{"formula": "Ag2FeCuAs2O8", "sg": "P-4", "xc": "r2SCAN meta-GGA", "volume per atom [A^3/atom]": 14}
{"formula": "AlGa7As2Sb6", "sg": "Pm", "xc": "r²SCAN+D4", "remark": "doubtful: the gap is so narrow that the bands may be crossed or inverted", "computed bandgap [eV]": 0.1}
{"formula": "Ti2Mo5Co", "sg": "Pmmm", "case": "+2% uniaxial strain along [100]", "xc": "r2SCAN meta-GGA", "net spin moment [μB per atom]": 0.1}
{"formula": "Pt6Zr2B", "sg": "Fm-3m", "case": "cell parameters taken from V2Pt6B", "xc": "r2SCAN meta-GGA", "mean density of states in a window of roughly ±0.2 eV centred on EF [states/eV per atom]": 1.077, "C11 [GPa]": 363.3, "C12 [GPa]": 295.7, "C44 [GPa]": -357.8}
{"formula": "Ba5Sb2OTe", "sg": "P4/mmm", "xc": "DFT (PBEsol)", "volume per atom [A^3/atom]": 37}
{"formula": "AgCu2", "sg": "I4/mmm", "xc": "DFT (PBEsol)", "enthalpy of formation [eV atom⁻¹]": 0.1}
{"formula": "Al5NbTi6", "sg": "Cmmm", "case": "under biaxial strain of +1.6% in the (010) plane", "xc": "HSE06 hybrid DFT", "mean density of states in a window of roughly ±0.4 eV centred on EF [states/eV per atom]": 0.553, "total energy per atom referenced to zero strain [meV/atom]": 6.563, "mean in-plane stress σ∥ (positive = tensile) [GPa]": 3.881}
{"formula": "Cd2Pb3S5", "sg": "I4/mmm", "xc": "DFT (PBEsol)", "frequency of the lowest Γ-point optical mode (negative values denote imaginary frequencies) [cm-1]": -61.71}